First-principles data

formula & method & remark & result & lab value \\
\hline
TaMoN on Si(001) & r2SCAN meta-GGA & - & interfacial energy γ 0.74 J/m^2 & - \\
Ti-terminated Ti5Si3(10−11)–Ag(111) interface & r2SCAN+rVV10 & - & interface separation energy 2.34 J/m^2; work of adhesion (capped at twice the metal surface energy) 2.34 J/m^2; wetting angle θ 27 deg; interfacial distance 1.86 Å & - \\
I4/mmm VNi3(112) deposited on I-42d SiO2(101) & r2SCAN+rVV10 with HSE06 band edges & this method failed a lab check: a barrier's change between two metals on one substrate & Schottky barrier height for electrons 3.04 eV; Schottky barrier height for holes 4.79 eV & - \\
F-43m ZnSe(110) on Fd-3m Ge(110) & r2SCAN+rVV10 with HSE06 band edges & - & hole barrier from the film into the substrate -1.55 eV & the interface of Ge with ZnSe: valence band offset 1.52 eV (in size) \\